Computed values

perovskite strontium tantalum oxynitride; HSE06; HSE06 conduction-band complexity factor: 2.4; HSE06 electron effective mass along the lightest direction: 0.23 m_e; HSE06 electron effective mass along the heaviest direction: 0.76 m_e; min[E$_{CB2}$(k) − E$_{CB1}$(k)] for k near the CBM (HSE06): 0.02 eV; assured electron Fermi-surface complexity factor N$_v$*K* at the HSE06 level: 2.4; assured HSE06 electron DOS effective mass: 0.78 m_e
La2Ir4ZnGe3 (space group P-4m2), (100) surface; r2SCAN; surface formation energy: 1.41 J/m2
KGaTe$_2$ (potassium gallium telluride) (space group I$\bar{4}$2d); HSE06; formation energy per atom: -0.79 eV per atom
La$_4$ZrN$_4$ (lanthanum zirconium nitride) (space group R$\bar{3}$m), (10$\bar{1}$7) face; r2SCAN; surface formation energy: 0.77 J/m2
BiInS$_2$ (bismuth indium sulfide) (space group P2$_1$/m); r2SCAN; V/N: 27.0 Å^3/atom
Ta$_2$Ni$_3$Ge (tantalum nickel germanide) (space group P6$_3$/mmc), (10$\bar{1}$1) face; r2SCAN; surface formation energy: 2.60 J/m2
Tm$_3$UPt$_{12}$ intermetallic (space group P4/mmm), neutral uranium monovacancy ($\mathrm{V_{U}}$), U-rich limit; r2SCAN; ΔE$_f$: 4.50 eV
K$_2$Zn$_3$Se$_4$ (potassium zinc selenide) (space group Ibam); r2SCAN; electronic part of the relative permittivity at the r²SCAN level: 4.78
La$_3$AgGeS$_7$ (space group P6$_3$); r2SCANh; calculated bandgap energy: 2.85 eV [expt.: band gap 2.5 eV (hexagonal)]
Ba7HoCu16O16 (space group #121); PBEsol; mass per unit volume: 6.38 g/cm^3; E$_{hull}$ (compound itself excluded from the hull): 78 meV/atom; DOS at the Fermi level: 0.11 per eV per atom
ordered Sn$_{0.5}$Ge$_{0.5}$O$_2$(010) surface (space group Cmmm); r2SCAN; non-dissociative H$_2$ adsorption energy with the r2SCAN functional: -0.17 eV
Rb$_3$ScV$_2$O$_8$ (rubidium scandium vanadium oxide) (space group P$\bar{3}$m1); r2SCAN+rVV10; m$_e$*: 1.52 m_e
MnCdSb (manganese cadmium antimonide) (space group P4/nmm); r2SCAN; formation energy per atom: -0.12 eV per atom
YZrNi$_2$ intermetallic (space group P2$_1$/m); r2SCAN; shear modulus: 30 GPa; modulus of elasticity in tension: 82 GPa
Sr$_2$TmBiO$_6$ (strontium thulium bismuth oxide) (space group P2$_1$/c); HSE06 (remark: 4f levels left out); calculated smallest direct gap: 4.00 eV; calculated band gap including spin-orbit coupling: 3.80 eV
KCuZrS$_3$ (potassium copper zirconium sulfide) (space group Cmcm); an optimally tuned hybrid (PBE-based, with a spin-orbit correction); calculated smallest vertical gap minus fundamental gap at the optimally tuned hybrid level: 0.03 eV